{"compound": "free-standing (100) slab of monoclinic (P21/c) Hf0.5Zr0.5O2 with 12 cation layers", "system": "layered order with Hf and Zr each on every other plane, no surface passivation", "method": "one-shot HSE06 on r²SCAN+rVV10 orbitals and geometries", "remark": "this method missed its lab check; the k-mesh can miss a band edge", "ionisation energy I from bulk E_v (mean of top and bottom faces) [eV]": 8.54}
{"compound": "antipolar Pbca ZrO2 (211) slab in vacuum (5 cation layers)", "system": "orientation given for a 10.1 × 5.3 × 5.1 Å bulk cell, each surface carrying 4 adsorbed H2O per 91 Å²", "method": "one-shot HSE06 on r²SCAN+rVV10 orbitals and geometries", "remark": "this method missed its lab check; sensitive to the arrangement of H; the k-mesh can miss a band edge", "ionisation energy I from bulk E_v (mean of top and bottom faces) [eV]": 7.17}
{"compound": "a free-standing (001) film of 6 cation layers cut from tetragonal (P42/nmc) HfO2", "system": "indexed on a 3.6 × 3.6 × 5.2 Å cell, with 2 HF taken up on each face per 25 Å² cell", "method": "HSE06 on r²SCAN+rVV10 geometries", "remark": "this method missed its lab check; it may have no barrier to the lower form; sensitive to the arrangement of H; only metastable; the k-mesh can miss a band edge", "ionisation energy I from bulk E_v (mean of top and bottom faces) [eV]": 8.68}
{"compound": "unsupported (01-12) slab of corundum-type α-Ga2O3 (space group R-3c) containing 8 cation layers", "system": "orientation given for a 5.0 × 5.0 × 13.4 Å bulk cell, each surface carrying 1 adsorbed HF per 27 Å²", "method": "one-shot HSE06 on r²SCAN+rVV10 orbitals and geometries", "remark": "not checked against measurements; sensitive to the arrangement of H; the k-mesh can miss a band edge", "average ionization potential of the two surfaces [eV]": 9.08, "electron affinity averaged over both surfaces [eV]": 4.77, "calculated band gap E_g (counting any surface states) [eV]": 4.3}